At the DFT (r2SCAN) level, Ba2NiThO6 (P63/mmc) shows a ΔE_f of -2.73 eV atom⁻¹.

At the DFT (r2SCAN) level, CaVO2 (R-3m) shows a volume of 11.5 Å3/atom.

At the vdW-DF3-opt2 level, BiB₄N₄ (R3̄m, rhombohedral) shows a ρ of 4.07 g/cm3 and a DOS at the Fermi level of 0.053 per eV per atom.

At the r2SCAN+U level, MnCa₂O₄ (I4₁/acd, tetragonal) shows a modulus of elasticity in shear of 85 GPa and an elastic modulus (E) of 215 GPa.